Computed values

Crystal & Space group & System & Method & Remark & Result & measured \\
\hline
L12 Pt3In & Pm-3m & - & PBEsol & - & density 18.26 g/cm³; mean distance to the nearest neighbour 2.823 Å; lattice constant a 3.993 Å; mean distance from the In site to its 12 nearest neighbours 2.823 Å & density = 18.33 g/cm³ (yixunite, given as specific gravity), a = 3.992 Å (L1_2) \\
cubic NiO2 (nickel dioxide) & Fd-3m, No. 227 & biaxial ε∥ = -1%, (001) plane & PBE & - & density 4.782 g/cm³; mean distance to the nearest neighbour 1.881 Å; shortest distance from O to its first shell of neighbours 1.881 Å; longest distance from O to its first shell of neighbours 1.889 Å; strain normal to the (001) plane 1.008 % & - \\
hexagonal WTaN2 & P-6m2, No. 187 & - & PBE & - & density 15.35 g/cm³; mean distance to the nearest neighbour 2.212 Å; lattice constant a 2.912 Å; lattice constant c 5.785 Å; mean distance from the Ta site to its 6 nearest neighbours 2.229 Å & - \\
LuCrAsS & P4/nmm & - & PBEsol & - & density 7.303 g/cm³; mean distance to the nearest neighbour 2.526 Å; lattice constant a 4.411 Å; lattice constant c 7.805 Å; mean distance from the Lu site to its 4 nearest neighbours 2.605 Å & - \\
tetragonal Ga2LuLaO6 & P4/mmm, No. 123 & - & PBE & - & density 7.923 g/cm³; mean distance to the nearest neighbour 2.077 Å; lattice constant a 3.863 Å; lattice constant c 7.716 Å; mean distance from the Lu site to its 12 nearest neighbours 2.695 Å & - \\
SnO2 & P6222 & - & r²SCAN & - & density 3.650 g/cm³; mean distance to the nearest neighbour 1.928 Å; lattice constant a 5.999 Å; lattice constant c 6.600 Å; mean distance from the Sn site to its 4 nearest neighbours 1.928 Å & SnO2 (tetragonal, P42/mnm): density = 7 g/cm³ \\
orthorhombic Bi2NbTa & Imm2, No. 44 & - & PBEsol & - & density 12.85 g/cm³; mean distance to the nearest neighbour 2.849 Å; lattice constant a 3.771 Å; lattice constant b 3.830 Å; lattice constant c 12.37 Å; mean distance from the Bi site to its 6 nearest neighbours 2.855 Å & - \\
Rb2BrI & P4/mmm & - & PBE & - & density 3.816 g/cm³; mean distance to the nearest neighbour 3.736 Å; lattice constant a 4.347 Å; lattice constant c 8.699 Å; mean distance from the Rb site to its 14 nearest neighbours 4.016 Å & - \\
Al4N3P & P3m1 & - & PBE+D3(BJ) & doubtful: the cell may not be fully relaxed & density 2.181 g/cm³; lattice constant c 32.60 Å & - \\
tetragonal Al2Ag2Sr & I4/mmm, No. 139 & - & LDA & - & density 5.655 g/cm³; mean distance to the nearest neighbour 2.748 Å; lattice constant a 4.540 Å; lattice constant c 10.18 Å; mean distance from the Al site to its 5 nearest neighbours 2.591 Å & - \\
Mo2SSe3 & P-3m1 & P-3m1 order with 20% unlike pairs & PBE+D3(BJ) & - & density 6.682 g/cm³; mean distance to the nearest neighbour 2.486 Å; lattice constant a 3.244 Å; lattice constant c 25.13 Å & - \\
monoclinic W3Nb & P2/m, No. 10 & - & PBE & - & density 16.18 g/cm³; mean distance to the nearest neighbour 2.772 Å; lattice constant a 2.777 Å; lattice constant b 4.541 Å; lattice constant c 5.324 Å; β of the conventional cell 100.1 ° & - \\